Sb2Te3(0001) grown on HfS2(0001), coincidence cell 2 / r2SCAN+rVV10 with HSE06 band edges / ΔE_v (Sb2Te3 relative to HfS2): 1.42 eV / ΔE_c (Sb2Te3 relative to HfS2): -0.214 eV
CaCN2(01-12) grown on trigonal SiO2(10-10) / r2SCAN+rVV10 with HSE06 band edges / ΔE_v (CaCN2 relative to SiO2): 2.72 eV / ΔE_c (CaCN2 relative to SiO2): -0.293 eV
Fm-3m BaO(100) on Pa-3 PtP2(100) / r2SCAN+rVV10 with HSE06 band edges / ΔE_v (BaO relative to PtP2): -2.33 eV / ΔE_c (BaO relative to PtP2): -0.857 eV
tetragonal GeO2(110) grown on MgO(100), coincidence cell 2 / r2SCAN+rVV10 with HSE06 band edges / ΔE_v (GeO2 relative to MgO): -2.69 eV / ΔE_c (GeO2 relative to MgO): -5.63 eV
Ho2O2Se(0001) grown on AlF3(10-11) / r2SCAN+rVV10 with HSE06 band edges (remark: 4f levels left out) / ΔE_v (Ho2O2Se relative to AlF3): 5.79 eV / ΔE_c (Ho2O2Se relative to AlF3): -1.99 eV
AlInN2(010) [wurtzite (10-10)] grown on BaO(100), coincidence cell 2 / r2SCAN+rVV10 with HSE06 band edges / ΔE_v (AlInN2 relative to BaO): 0.343 eV / ΔE_c (AlInN2 relative to BaO): -0.369 eV
AgInSe2(110) grown on GeSe(100) / r2SCAN+rVV10 with HSE06 band edges / ΔE_v (AgInSe2 relative to GeSe): -0.484 eV / ΔE_c (AgInSe2 relative to GeSe): -0.934 eV
Ba3P4(010) grown on SnO2(100) / r2SCAN+rVV10 with HSE06 band edges / ΔE_v (Ba3P4 relative to SnO2): 3.25 eV / ΔE_c (Ba3P4 relative to SnO2): 1.47 eV